First-principles data

With r2SCAN meta-GGA, we obtain for Na2GeS3 (space group P21/c) a heat of formation of -1.00 eV per atom.
Calculations on Hg2Zn2(SO4)3 (space group C2/c, No. 15) with r2SCAN+rVV10 yield a D_calc of 5.07 g/cm^3, an energy relative to the most stable decomposition products of 50 meV/atom and a cohesive energy per atom of 3.91 eV per atom.